Simulation summary

crystal	symmetry	theory	remark	alloy formation enthalpy from the R3 parent compounds NaCa₂AgBr₆ and NaBa₂AgBr₆ [meV/atom]
rhombohedral AgCaBaNaBr₆	R3	PET-OMat-S (machine-learned potential)	doubtful: the cell and its end members may not have kept one structure	4.409